First-principles data

* Mo(110) (clean) vs. a-SiO2 (4.1 OH nm⁻²), initial uptake of MoCl5 after the inhibitor diethyl disulfide (100 Pa; a layer with a one-molecule gap in each cell wherever it stays), precursor at 10 Pa: transition-state theory on r2SCAN+rVV10 (no better than guessing on published processes) (remark: this method missed its lab check on sticking probabilities; first steps on ideal surfaces, not a film's selectivity; one patch of a glass that a learned potential made; the slab has a lower form; this approach missed its lab check on selectivity; uptake on Mo(110) is rough; uptake on SiO2 may be too low) log10 of the uptake rate on Mo(110) over that on SiO2 (250 °C) 1.0, log10 of the uptake rate on Mo(110) over that on SiO2 (400 °C) 1.8, log10 of the uptake rate on Mo(110) over that on SiO2 (550 °C) 2.2
* heavily gallium-doped 3C-SiC (F-43m, doping concentration 1.8×10²¹ cm⁻³, 3.7% Si-site substitution), periodic array of neutral dopants, at the undoped r2SCAN lattice, no spin-orbit coupling: r2SCAN meta-GGA (remark: not checked against measurements) shift of the valence band edge on doping (aligned at the host's cores) 0.200 eV, spectral weight kept by the valence band edge 77 %, share of the valence band edge on Ga 7.4 %, shift of the conduction band edge on doping (aligned at the host's cores) 0.117 eV, spectral weight kept by the conduction band edge 98 %, share of the conduction band edge on Ga 2.4 %
* gaseous InMe2(NH3), name: amminedimethylindium: ωB97M-V without VV10//ωB97X-D3(BJ) (remark: not checked against measurements) mean static electronic polarizability 14.2 Å³
* Pca2_1 HfO2:(Gd,Sc) with 6.25% Gd and 6.25% Sc on the cation sublattice and 3.12% charge-compensating V_O on the O sublattice, stress-free, one quasi-random Hf28Gd2Sc2O62 cell, single domain, axis 1 the long one and 3 along the polarization as counted from fluorite: HSE06 hybrid DFT (remark: not checked against measurements) piezoelectric constant d33 -1.3 pm/V, piezoelectric constant d31 -2.4 pm/V, piezoelectric constant d32 -1.8 pm/V, piezoelectric constant d15 -1.9 pm/V, piezoelectric constant d24 6.0 pm/V, piezoelectric constant d33,f of a clamped film (along c) -2.59 pm/V
* GaN (gallium(III) nitride), Ti_i center: r2SCAN meta-GGA (remark: the spin is unsure; a lower state may be missing) unpaired electrons (charge +4) 0.0, unpaired electrons (charge +3) 1, unpaired electrons (charge +2) 2, local moment on the Ti atom (charge +3, in its PAW sphere) 0.80 μB, local moment on the Ti atom (charge +2, in its PAW sphere) 1.42 μB
* NiAl in Pm-3m, step along [011] on the Al-ended (100) surface, unreconstructed, one layer high, from the vicinal (6 -1 1) surface with terraces 12.2 Å wide, second lowest-energy edge termination in PBEsol at midway chemical potentials, whose least coordinated atom is Al with 6 neighbours, stoichiometric: LDA on rescaled PBEsol geometries (remark: the same calculation in r2SCAN+rVV10 missed its lab check) step formation energy per period 408 meV, step formation energy per length 101.7 meV/Å
* O vacancy in amorphous In–Ga–Zn–O with a cation ratio In:Ga:Zn of 2:1:2, 161-atom sample no. 7: DD-PBE0 (remark: a learned potential made the glass; not checked against measurements; the highest saddle's energy is only estimated) long-range migration barrier from the deepest site (charge +2) 1.31 eV
* the aqueous cleavage of the Ge-H bond of Ge(GeH3)3-H (a cluster model of germanium) by F⁻, 3 further explicit waters, etchant at 1 mol/L, direct path with no adduct: r2SCAN-D4/SMD//B3LYP-D4 (remark: this method missed its lab check; ωB97M-V's barriers for Ge and SiGe are far above those from measured etch rates) Gibbs energy barrier at 25 °C (largest rise from the reactants or any minimum reached first) 157.9 kJ/mol, log10 of the Eyring rate per bond in s⁻¹ (25 °C, 1 mol/L of etchant) -14.9
* single Cu adatom on the Mo(110) surface whose outermost layer is one-quarter Sb: r2SCAN+rVV10 (remark: not checked against measurements; a lower site may have been missed; the added element's arrangement is assumed) hopping diffusion barrier in the easiest direction 0.680 eV, barrier for exchange with a surface atom 0.585 eV
* rearranged form of amorphous InGaZnO4 with OH, recoil ejection of OH from the surface, kick along the outward normal to the group OH as a whole, which has 1 O-Ga bond to the surface and whose O lies 1.33 Å below the highest atom, 1.16 nm² cell at 0 K: r2SCAN meta-GGA (remark: a learned potential made the glass) length of its O-Ga bond to the surface (before the kick) 1.83 Å, O-H bond length within the group (before the kick) 0.97 Å, total Bader charge of the group (before the kick) -0.66 e, Bader charge of the kicked O (before the kick) -1.27 e, mean Bader charge of the Ga bonded to it (before the kick) 1.90 e
* rock-salt MgO supercell with 2 of its 16 Mg atoms replaced by Be, one quasi-random cell, (001) film at -2% biaxial strain, space group P1: DFT-LDA (remark: not checked against measurements) strain energy relative to the stress-free cell 13.7 meV per formula unit, mean in-plane stress (positive if tensile) -6.5 GPa
* Si (silicon), nearest-neighbor Pt_Si–As_Si pair, charge -1, spin 1, about C3v symmetry, nucleus: Si with 4 Si at 2.36 Å, 5.93 Å from the atom with the most spin, mean of 6 alike: PBEsol on HSE06 geometries (remark: the ground state is unsure; sensitive to the k-mesh) net spin on the atom (in its Voronoi cell) 0.027 electrons